HfSeTe, freestanding sheet, +4.8% biaxial strain in its plane by SevenNet-0 (machine-learned potential) => strain energy per atom 26.04 meV/atom, mean in-plane 2D stress (positive = tensile) 1.847 N/m